* reaction Ir(acac)(CO)2* + O* → Ir(CH3C(O)CC(CH3)O)(CO)2* + OH* on Ir(211), acac: acetylacetonate: harmonic transition-state theory on optB88-vdW//rev-vdW-DF2 (remark: the same calculation in rev-vdW-DF2 missed its lab check on barriers) log10 of the forward rate constant in s⁻¹ (200 °C, per site at unit coverages) -10.1, log10 of the forward rate constant in s⁻¹ (300 °C, per site at unit coverages) -6.1, log10 of the forward rate constant in s⁻¹ (400 °C, per site at unit coverages) -3.3, log10 of the backward rate constant in s⁻¹ (300 °C, per site at unit coverages) -7.2
* conversion of adsorbed CHNC(CH3)NC and adsorbed oxygen into adsorbed CNC(CH3)NC and adsorbed OH on Rh(111): harmonic transition-state theory on r²SCAN+rVV10//rev-vdW-DF2 (remark: the same calculation in rev-vdW-DF2 missed its lab check on barriers; the slab's lower magnetic state isn't used) log10 of the forward rate constant in s⁻¹ (200 °C, per site at unit coverages) -1.2, log10 of the forward rate constant in s⁻¹ (300 °C, per site at unit coverages) 1.4, log10 of the forward rate constant in s⁻¹ (400 °C, per site at unit coverages) 3.2, log10 of the backward rate constant in s⁻¹ (300 °C, per site at unit coverages) -0.8
* RuH(PF2)(a) → Ru(PF2)(a) + H(a) on the Ru(0001) facet: harmonic transition-state theory on r²SCAN+rVV10//rev-vdW-DF2 (remark: the same calculation in rev-vdW-DF2 missed its lab check on barriers) log10 of the forward rate constant in s⁻¹ (200 °C) 12.2, log10 of the forward rate constant in s⁻¹ (300 °C) 12.3, log10 of the forward rate constant in s⁻¹ (400 °C) 12.4, log10 of the backward rate constant in s⁻¹ (300 °C, per site at unit coverages) 12.4
* CH3O(ads) → HCHO(ads) + H(ads) on tetragonal MoSi2(110) (Mo/Si termination): harmonic transition-state theory on RPBE//rev-vdW-DF2 log10 of the forward rate constant in s⁻¹ (200 °C) 0.3, log10 of the forward rate constant in s⁻¹ (300 °C) 2.2, log10 of the forward rate constant in s⁻¹ (400 °C) 3.6, log10 of the backward rate constant in s⁻¹ (300 °C, per site at unit coverages) 5.3
* decomposition of surface-bound Ni(CH2CHCH2) to Ni* and CH2CHCH2* on Si-terminated NiSi2 (111): harmonic transition-state theory on rev-vdW-DF2 (remark: this method missed its lab check on barriers; the saddle is mainly another motion than the bond's breaking) log10 of the forward rate constant in s⁻¹ (200 °C) 3.4, log10 of the forward rate constant in s⁻¹ (300 °C) 5.0, log10 of the forward rate constant in s⁻¹ (400 °C) 6.1, log10 of the backward rate constant in s⁻¹ (300 °C, per site at unit coverages) 8.3
* reaction Al(CH3CH(CH2)CH3)(N(CH3)2)* → Al(N(CH3)2)* + CH3CH(CH2)CH3* on Al-terminated γ-TiAl(110): harmonic transition-state theory on optB88-vdW//rev-vdW-DF2 (remark: the same calculation in rev-vdW-DF2 missed its lab check on barriers) log10 of the forward rate constant in s⁻¹ (200 °C) 3.9, log10 of the forward rate constant in s⁻¹ (300 °C) 5.4, log10 of the forward rate constant in s⁻¹ (400 °C) 6.5, log10 of the backward rate constant in s⁻¹ (300 °C, per site at unit coverages) 12.7
* reaction Si(CH3)2(N(CH3)2)* → N(CH3)2* + Si(CH3)2* on Mo(110): harmonic transition-state theory on RPBE//rev-vdW-DF2 log10 of the forward rate constant in s⁻¹ (200 °C) 6.7, log10 of the forward rate constant in s⁻¹ (300 °C) 7.9, log10 of the forward rate constant in s⁻¹ (400 °C) 8.8, log10 of the backward rate constant in s⁻¹ (300 °C, per site at unit coverages) 4.8
* elementary step Si2H6(ads) + Cl(ads) → SiH3SiH2(ads) + HCl(ads) on C54-TiSi2(111) with Si termination: harmonic transition-state theory on r²SCAN+rVV10//rev-vdW-DF2 (remark: the same calculation in rev-vdW-DF2 missed its lab check on barriers; only an estimate, as no saddle converged) log10 of the forward rate constant in s⁻¹ (200 °C, per site at unit coverages) 1.1, log10 of the forward rate constant in s⁻¹ (300 °C, per site at unit coverages) 3.1, log10 of the forward rate constant in s⁻¹ (400 °C, per site at unit coverages) 4.6, log10 of the backward rate constant in s⁻¹ (300 °C, per site at unit coverages) 8.8
* the reaction Al(C2H5)(dmap)* → Al(dmap)* + C2H5* on Al/Ni-terminated NiAl(110), dmap: 1-dimethylamino-2-propoxide: harmonic transition-state theory on RPBE//rev-vdW-DF2 log10 of the forward rate constant in s⁻¹ (200 °C) 0.1, log10 of the forward rate constant in s⁻¹ (300 °C) 2.3, log10 of the forward rate constant in s⁻¹ (400 °C) 3.8, log10 of the backward rate constant in s⁻¹ (300 °C, per site at unit coverages) 5.3
* reaction Al(iPr-amd)(CH3)2* → Al(CH3)2* + iPr-amd* on Al-terminated θ-CuAl2(001), iPr-amd: N,N'-diisopropylacetamidinate: harmonic transition-state theory on rev-vdW-DF2 (remark: this method missed its lab check on barriers) log10 of the forward rate constant in s⁻¹ (200 °C) 10.8, log10 of the forward rate constant in s⁻¹ (300 °C) 11.4, log10 of the forward rate constant in s⁻¹ (400 °C) 11.8, log10 of the backward rate constant in s⁻¹ (300 °C, per site at unit coverages) 8.4, log10 of the reaction probability per collision from the gas (300 °C) -2.2
* conversion of adsorbed H2O and adsorbed chlorine into adsorbed HCl and adsorbed OH on Cu(111): harmonic transition-state theory on rev-vdW-DF2 (remark: this method missed its lab check on barriers) log10 of the forward rate constant in s⁻¹ (200 °C, per site at unit coverages) 1.5, log10 of the forward rate constant in s⁻¹ (300 °C, per site at unit coverages) 3.5, log10 of the forward rate constant in s⁻¹ (400 °C, per site at unit coverages) 4.8, log10 of the backward rate constant in s⁻¹ (300 °C, per site at unit coverages) 12.3
* SiF(CH3)2(a) → Si(CH3)2(a) + F(a) on the W(110) facet: harmonic transition-state theory on RPBE//rev-vdW-DF2 log10 of the forward rate constant in s⁻¹ (200 °C) 8.4, log10 of the forward rate constant in s⁻¹ (300 °C) 9.2, log10 of the forward rate constant in s⁻¹ (400 °C) 9.8, log10 of the backward rate constant in s⁻¹ (300 °C, per site at unit coverages) 9.6